DFT results

Compound  Space group  Theory  Mean density of states in a window of roughly ±0.4 eV centred on EF [states/eV per atom]
GeSi₄C  Cm  hybrid DFT (HSE06)  0.049
ZrNi4Ga  F-43m  hybrid DFT (HSE06)  0.563
TaGa  P2₁/m  r2SCAN+rVV10+SOC  0.221
RuRh₃Sn₈  P422  TM  0.397